Computed values

ZnAgPO4 (No. 82) was studied in SevenNet-0 (machine-learned potential), where its bulk modulus equals 69 GPa.
Ga2MgSeS2Te (No. 1) was studied in PET-OMat-S (machine-learned potential), where its bulk modulus equals 34 GPa.
Within GGA-PBEsol, CsIrSe2 (cesium iridium selenide) (No. 166) is found to have a bulk modulus of 64 GPa.
Au2N2C2SO (Pm) was studied in rVV10, where its bulk modulus equals 17 GPa.